When NbCo2Zn in Fm-3m (+1.2% biaxial strain in the (001) plane) is calculated with DFT-LDA (remark: doubtful), the E(ε) − E(0) is -0.134 meV atom⁻¹ and the average of the two in-plane principal stresses (tension taken as positive) is 0.392 GPa.

We ran r2SCAN meta-GGA on HfZrGe2O8 in I-4m2 ((100) plane strained biaxially by +1.5%) and found that its E(ε) − E(0) is 7.793 meV atom⁻¹ and its average of the two in-plane principal stresses (tension taken as positive) is 6.915 GPa.

When BaB2HfO6 in R-3 (uniaxial [11-20] strain of +1%) is calculated with r2SCAN meta-GGA, the E(ε) − E(0) is 0.762 meV atom⁻¹ and the uniaxial stress (+ tensile, − compressive) is 1.899 GPa.

When Ga4As2BiP in I-4 ((110) plane strained biaxially by +0.8%) is calculated with DFT (PBEsol), the E(ε) − E(0) is 1.228 meV atom⁻¹ and the average of the two in-plane principal stresses (tension taken as positive) is 1.038 GPa.

When K2HgSnSe4 in I-42m ((001) plane strained biaxially by -3%) is calculated with SG4, the E(ε) − E(0) is 8.173 meV atom⁻¹ and the average of the two in-plane principal stresses (tension taken as positive) is -1.631 GPa.

We ran PET-OMAD-S (machine-learned potential) on Au3Ag2In in P-6m2 (+1.5% [11-20]/[0001] shear strain) and found that its E(ε) − E(0) is 0.332 meV atom⁻¹ and its shearing stress is 0.478 GPa.

When Li3H3I2ClBr3 in Cm ((001) plane strained biaxially by -0.5%) is calculated with MACE-MPA-0+D3(BJ) (machine-learned potential), the E(ε) − E(0) is 0.117 meV atom⁻¹ and the average of the two in-plane principal stresses (tension taken as positive) is -0.154 GPa.

When In2GaAlSe4 in C2 (ε_biax = +4.5% in the (001) plane, all other strains zero) is calculated with DFT-LDA, the E(ε) − E(0) is 19.30 meV atom⁻¹ and the average of the two in-plane principal stresses (tension taken as positive) is 2.421 GPa.

When antifluorite Mg2Si (uniaxial [001] strain of +1.2%) is calculated with DFT-LDA, the E(ε) − E(0) is 1.105 meV atom⁻¹ and the uniaxial stress (+ tensile, − compressive) is 1.426 GPa.

We ran SevenNet-0 (machine-learned potential) on In3NAs2 in P3m1 (uniaxial [0001] strain of -3%) and found that its E(ε) − E(0) is 4.921 meV atom⁻¹ and its uniaxial stress (+ tensile, − compressive) is -2.189 GPa.

We ran CHGNet 0.3.0 (machine-learned potential) on α-BeO (uniaxial [1-100] strain of +2%, laterally clamped) and found that its E(ε) − E(0) is 1.767 meV atom⁻¹ and its uniaxial stress (+ tensile, − compressive) is 4.378 GPa.

We ran r²SCAN+D3(BJ) on Al2NP in R3m ((0001) plane strained biaxially by -1.2%) and found that its E(ε) − E(0) is 3.693 meV atom⁻¹ and its average of the two in-plane principal stresses (tension taken as positive) is -3.315 GPa.

We ran DFT (PBEsol) on HgZn2SeTe2 in Imm2 (uniaxial [010] strain of -0.5%) and found that its E(ε) − E(0) is 0.128 meV atom⁻¹ and its uniaxial stress (+ tensile, − compressive) is -0.292 GPa.

When beta-cristobalite SiO2 in I-42d (+3% shear strain between [110] and [001]) is calculated with DFT (PBEsol), the E(ε) − E(0) is 0.945 meV atom⁻¹ and the shearing stress is 0.673 GPa.

When 2H-WSe2 (+3.6% [11-20]/[1-100] shear strain) is calculated with DFT-LDA, the E(ε) − E(0) is 6.742 meV atom⁻¹ and the shearing stress is 3.068 GPa.

We ran r2SCAN meta-GGA on La4Se3SCl4 in Pm (ε_biax = +2.4% in the (001) plane, all other strains zero) and found that its E(ε) − E(0) is 12.39 meV atom⁻¹ and its average of the two in-plane principal stresses (tension taken as positive) is 3.043 GPa.

When white tin (Sn) (uniaxial [100] strain of -3.6%, laterally clamped) is calculated with TPSS (remark: doubtful), the E(ε) − E(0) is 6.877 meV atom⁻¹.

When InGa3P3Sb in Pm (+4.5% [010]/[100] shear strain) is calculated with r2SCAN meta-GGA, the E(ε) − E(0) is 6.273 meV atom⁻¹ and the shearing stress is 1.884 GPa.

When MgCdSSe in P3m1 ((0001) plane strained biaxially by +1%) is calculated with DFT (PBEsol), the E(ε) − E(0) is 1.311 meV atom⁻¹ and the average of the two in-plane principal stresses (tension taken as positive) is 0.822 GPa.

When Ca4AsSbO in I4mm ((100) plane strained biaxially by +1.6%) is calculated with PBEsol+D3, the E(ε) − E(0) is 4.341 meV atom⁻¹ and the average of the two in-plane principal stresses (tension taken as positive) is 1.797 GPa.

When Ag2InGaSe2Te2 in C2 (ε_biax = +3% in the (001) plane, all other strains zero) is calculated with r²SCAN+rVV10, the E(ε) − E(0) is 16.85 meV atom⁻¹ and the average of the two in-plane principal stresses (tension taken as positive) is 2.916 GPa.

We ran MACE-MPA-0 (machine-learned potential) on Ta2Nb2AsN3 in Pmm2 (+0.8% biaxial strain in the (001) plane) (remark: doubtful: it relaxed to a cell whose proportions differ from the given one's by over 8%) and found that its E(ε) − E(0) is 1.858 meV atom⁻¹ and its average of the two in-plane principal stresses (tension taken as positive) is 2.883 GPa.

We ran DFT (PBEsol) on cubic double perovskite Sr2AlNbO6 ((110) plane strained biaxially by +1%) and found that its E(ε) − E(0) is 2.654 meV atom⁻¹ and its average of the two in-plane principal stresses (tension taken as positive) is 3.573 GPa.

We ran AM05 on NiAs-type MgTe in P63/mmc (+1.5% biaxial strain in the (0001) plane) and found that its E(ε) − E(0) is 3.501 meV atom⁻¹ and its average of the two in-plane principal stresses (tension taken as positive) is 1.427 GPa.

When KAuC2 in P42/mmc (ε_biax = +2.4% in the (001) plane, all other strains zero) is calculated with PET-OMat-S (machine-learned potential), the E(ε) − E(0) is 17.60 meV atom⁻¹ and the average of the two in-plane principal stresses (tension taken as positive) is 4.186 GPa.

We ran DFT (PBEsol) on AlBP2 in Pmn21 (uniaxial [001] strain of +0.8%) and found that its E(ε) − E(0) is 0.627 meV atom⁻¹ and its uniaxial stress (+ tensile, − compressive) is 1.643 GPa.

We ran r²SCAN+rVV10 on W2SO5 in P4mm ((110) plane strained biaxially by +0.5%) (remark: doubtful: it relaxed to a cell whose proportions differ from the given one's by over 8%) and found that its E(ε) − E(0) is 0.614 meV atom⁻¹ and its average of the two in-plane principal stresses (tension taken as positive) is 1.113 GPa.

We ran MACE-MPA-0 (machine-learned potential) on HfZr2Ru3 in P4/mmm (uniaxial [001] strain of -1.5%) and found that its E(ε) − E(0) is 3.514 meV atom⁻¹ and its uniaxial stress (+ tensile, − compressive) is -4.339 GPa.

When AlGa2P2Sb in Cm (+1% biaxial strain in the (100) plane) is calculated with AM05, the E(ε) − E(0) is 2.091 meV atom⁻¹ and the average of the two in-plane principal stresses (tension taken as positive) is 1.474 GPa.

When Li5PS in P4/mmm (uniaxial [001] strain of -0.8%) is calculated with r²SCAN+D3(BJ)-ATM, the E(ε) − E(0) is 0.178 meV atom⁻¹ and the uniaxial stress (+ tensile, − compressive) is -0.522 GPa.

When cubic ZnS (uniaxial [110] strain of +2%) is calculated with DFT (PBEsol), the E(ε) − E(0) is 2.108 meV atom⁻¹ and the uniaxial stress (+ tensile, − compressive) is 1.855 GPa.

When Al2Tl2SSe3 in P3m1 (-3% biaxial strain in the (0001) plane, other dimensions held) is calculated with r2SCAN meta-GGA, the E(ε) − E(0) is 19.50 meV atom⁻¹ and the average of the two in-plane principal stresses (tension taken as positive) is -4.824 GPa.